DFT results

DFT-r2SCAN gives La2Mg3Ni2Ga (Cm) a bulk modulus K of 60 GPa.